DFT results

[HSE06] rutile TiO2 [P42/mnm], Pd on Ti's site, net spin 2 μB at charge +2 and 1 μB at charge +1 (remark: the same atoms are lower as another defect; depends on the cell's size): ΔQ in the one-dimensional configuration coordinate diagram (+2/+1) = 4.04 amu^½ Å, ΔR_max between charge states +2 and +1 = 0.20 Å